* wurtzite aluminum nitride, Mg-H pair (Mg(Al)–Hᵢ), charge -1, spin 1/2, about Cs symmetry, nucleus: H with 3 Al at 1.97 to 2.06 Å and 3 N at 2.07 to 2.14 Å, part of the defect and with the most spin: HSE06 hybrid DFT (remark: this charge is never the stable one) isotropic ¹H hyperfine coupling a 1112 MHz, axial ¹H hyperfine coupling b (A∥ = a + 2b) 1.40 MHz, net spin on the atom (in its Voronoi cell) 0.529 electrons, net s spin on the atom (in its PAW sphere) 0.290 electrons, net p spin on the atom (in its PAW sphere) 0.002 electrons